DFT results

formula  system  functional  remark  quadrupole coupling C_Q of ¹¹⁵In [MHz]
a-InGaZnO4  In atom (bonded to 4 O; to 5 O without the defect; 3.62 Å from the defect) at an O vacancy holding one H (charge -1; as H on metal; the missing O was bonded to 2 In and 1 Zn; nearest metals In at 1.9 Å, Zn at 2.2 Å, In at 2.2 Å, Ga at 3.3 Å and Ga at 3.6 Å)  HSE06 on r²SCAN geometries  such values missed their lab check, which had only other elements; a learned potential made the glass; it may ionize in a larger cell; metals trap two of the electrons, and in HSE06 such forms are almost never as stable as charge +1; includes a lasting rearrangement of the glass; the sign means little, as η is near 1  -199